DFT results

| Compound | Space group | Functional | Alloy formation enthalpy from the Fd3̄m parent compounds PbIn₂O₄ and PbGa₂O₄ [meV/atom] |
|---|---|---|---|
| ordered PbIn₁.₅Ga₀.₅O₄ | #166 | HSE06 | -12.45 |